Formula & Symmetry & Case & Method & Remark & Result \\
\hline
pair of neutral He and Sn atoms in vacuum & - & state: lowest found, energy reference: free atoms & scalar-relativistic Hartree-Fock & not checked against measurements & pair interaction energy at an interatomic distance of 0.8 Å 57.19 eV; pair interaction energy at an interatomic distance of 0.9 Å 36.70 eV; pair interaction energy at an interatomic distance of 1 Å 23.59 eV; pair interaction energy at an interatomic distance of 1.1 Å 15.27 eV; pair interaction energy at an interatomic distance of 1.2 Å 9.989 eV; pair interaction energy at an interatomic distance of 1.3 Å 6.630 eV \\
gas-phase dissociative electron attachment e⁻ + PH2(iPr) → PH2 + iPr⁻ & - & - & ωB97M-V//ωB97X-D3(BJ) & not checked against measurements & thermochemical threshold E$_{th}$(0 K) 3.13 eV \\
alpha-aluminum(III) oxide & R$\bar{3}$c & bromine in an interstitial position, lowest-energy structure on the migration pathway & HSE06 hybrid DFT & a rival form or path lies close; not checked against measurements & lowest principal value of the force dipole tensor at defect charge q = +1, Fermi level at the top of the valence band (positive when it dilates the crystal) 28.4 eV; P$_{2}$ (principal elastic dipole components ordered P$_{1}$ ≤ P$_{2}$ ≤ P$_{3}$, positive = expansive), q = +1, E$_{F}$ = E$_{VBM}$ 44.7 eV; maximum eigenvalue of the elastic dipole tensor P$_{ij}$ for q = +1 and E$_{F}$ = E$_{VBM}$ (positive = expansive) 51.5 eV \\
aqueous [In(C2H4N4)(H2O)5]³⁺ & - & octahedral, singlet, ligand bound by 1 ring N, protonated at ring N; ligand, in any protonation state: 3-amino-1,2,4-triazole & ωB97M-V/SMD//B3LYP-D4 with no outer waters & - & energy of the highest occupied molecular orbital -9.448 eV; orbital energy of the possibly diffuse LUMO -0.087 eV; continuum solvation energy -1769.3 kJ mol⁻¹; dipole moment relative to the centre of mass 8.40 D \\